Within GGA-PBEsol, the (1 0 1) surface plane of tetragonal CoPd<sub>4</sub>Al<sub>5</sub> (P4/mmm, tetragonal) (slab thickness = 11.6 Å) is found to have a work function φ of 4.30 eV.
Within r2SCAN+SOC, cubic Y<sub>4</sub>PoTe<sub>3</sub> (Pm-3m, cubic) (remark: doubtful: the cell and its end members may not have kept one structure) is found to have a mixing enthalpy with respect to Fm-3m YPo and Fm-3m YTe of 7.647 meV per atom.
The Au<sub>Cu</sub> defect in tetragonal Cu<sub>2</sub>CdGeTe<sub>4</sub> (I-42m, tetragonal) (1 out of 8) was studied in r²SCAN, where its cell parameter a equals 6.211 Å, its lattice constant c equals 12.04 Å, its average nearest-neighbor distance at the 4-coordinate dopant site equals 2.711 Å and its lattice volume change on a per-atom basis equals 1.267 %.
Within GGA-PBEsol, the (1 1 0) surface plane of orthorhombic vanadium dioxide (Cmcm, orthorhombic) (slab thickness = 9.3 Å) is found to have a work function φ of 4.55 eV. As measured, VO2 (P21/c) has a work function of 4.81 eV.
B substituting for C (6-fold site) in CsC (Pnma) (1 in 16) was studied in AM05, where its calculated energy gap between occupied and unoccupied states equals 0.767 eV.
Within PET-OMAD-S (machine-learned potential), orthorhombic La<sub>8</sub>Pt<sub>5</sub>AuPb<sub>2</sub> (Fmm2, orthorhombic) is found to have a volume of 26.7 Å³ per atom.
The neutral Li<sub>i</sub> defect in monoclinic Al<sub>2</sub>Ti<sub>2</sub>GeO<sub>9</sub> (C2/m, monoclinic) (relative to the pure elements, supercell of 56 atoms) was studied in GGA-PBEsol (remark: doubtful: the cell isn't fully relaxed), where its formation energy equals -1.45 eV.
A neutral V vacancy in Cr2MoVO6 (R3) (40-atom cell) was studied in HSE, where its near-Fermi-level density of states (DOS, window half-width ≈ 0.4 eV) equals 0.009 states/eV per atom, its net spin magnetic moment per cell equals 9 Bohr magnetons and its largest local spin magnetic moment μ<sub>spin</sub> equals 2.504 Bohr magnetons.
Within GGA-PBEsol, the (110) surface of TiMnFeAl (F-43m) (6.2 Å film) (remark: doubtful) is found to have a magnetic moment per atom of 0.75 Bohr magnetons per atom.
Within r²SCAN, the W<sub>Ga</sub> defect in tetragonal Ga<sub>2</sub>S<sub>2</sub>Te (I4<sub>1</sub>md, tetragonal) (1 out of 16) (remark: doubtful: a missing or small moment may come from starting with too little spin, or none) is found to have a net spin magnetic moment per cell of 1 Bohr magnetons and a largest local spin magnetic moment μ<sub>spin</sub> of 0.550 Bohr magnetons.
A thin film exposing the (010) face of Sr<sub>2</sub>Zn<sub>3</sub>O<sub>5</sub> (approximately 8 Å thick, indexed in the unit cell of the ordered structure) was studied in LDA, where its E<sub>vac</sub> − E<sub>CBM</sub> equals 3.27 eV.
The Sb<sub>S</sub> defect in tetragonal CdHg<sub>2</sub>ZnS<sub>4</sub> (I-42m, tetragonal) (1 out of 16) was studied in DD-PBE0 (remark: doubtful), where its net spin magnetic moment per cell equals 1 Bohr magnetons.
Within r²SCAN, the Hg<sub>Zn</sub> defect (next to 12 Zn) in cubic VZn<sub>7</sub> (Fm-3m, cubic) (1 out of 28) (remark: doubtful) is found to have a substitutional energy of 0.24 eV.
Within HSE12, the (1 1 0) surface plane of cubic Ca<sub>2</sub>AuBi (Fm-3m, cubic) (slab thickness = 10.6 Å) is found to have a calculated direct gap E<sub>g</sub>,dir of 0.620 eV.
orthorhombic CsHO (Pnma, orthorhombic) was studied in GGA-PBEsol, where its formation energy from the elements equals -1.36 eV atom⁻¹. Measurements on CsHO (Cmcm) find a formation enthalpy of -416.2 kJ/mol (298.15 K).
Within HSE, the (10-10) surface plane of rhombohedral Y<sub>4</sub>AuCu<sub>2</sub>Zn (R-3m, rhombohedral) (slab thickness = 5.7 Å) is found to have a near-Fermi-level density of states (DOS, window half-width ≈ 0.2 eV) of 0.653 states/eV per atom.